DFT results

r2SCAN meta-GGA predicts that Au3 In1 Sr2 Zn4 (P4̄m2) has an imaginary part of the interband dielectric function at 3 eV of 5.7 and an imaginary part of the interband dielectric function at 5 eV of 5.6.
r2SCAN meta-GGA predicts that ErCoGa (Pnma) has an imaginary part of the interband dielectric function at 0.5 eV of 55, an imaginary part of the interband dielectric function at 0.75 eV of 47, an imaginary part of the interband dielectric function at 1 eV of 32, an imaginary part of the interband dielectric function at 1.25 eV of 27, an imaginary part of the interband dielectric function at 1.5 eV of 22 and an imaginary part of the interband dielectric function at 2 eV of 18.
r2SCAN meta-GGA gives Ag3 Al5 Ba1 (Cmcm) an imaginary part of the interband dielectric function at 3 eV of 13 and an imaginary part of the interband dielectric function at 5 eV of 3.7.
r2SCAN meta-GGA predicts that Sc5CS4 (I4/mmm) has an imaginary part of the interband dielectric function at 0.5 eV of 20, an imaginary part of the interband dielectric function at 0.75 eV of 4.0, an imaginary part of the interband dielectric function at 1 eV of 2.1, an imaginary part of the interband dielectric function at 1.25 eV of 1.4, an imaginary part of the interband dielectric function at 1.5 eV of 1.8 and an imaginary part of the interband dielectric function at 2 eV of 5.1.
r2SCAN meta-GGA predicts that Au1 Th1 (Cmcm) has an imaginary part of the interband dielectric function at 3 eV of 7.3 and an imaginary part of the interband dielectric function at 5 eV of 7.2.
r2SCAN meta-GGA predicts that Al1 Cu3 Te4 (P4̄3m) has an imaginary part of the interband dielectric function at 3 eV of 1.5 and an imaginary part of the interband dielectric function at 5 eV of 13.
r2SCAN meta-GGA gives Zr5Sn2C3 (R-3m) an imaginary part of the interband dielectric function at 3 eV of 14 and an imaginary part of the interband dielectric function at 5 eV of 11.
r2SCAN meta-GGA gives Pt1 Se2 (Cmcm) an imaginary part of the interband dielectric function at 0.5 eV of 5.7, an imaginary part of the interband dielectric function at 0.75 eV of 7.7, an imaginary part of the interband dielectric function at 1 eV of 12, an imaginary part of the interband dielectric function at 1.25 eV of 15, an imaginary part of the interband dielectric function at 1.5 eV of 18 and an imaginary part of the interband dielectric function at 2 eV of 18.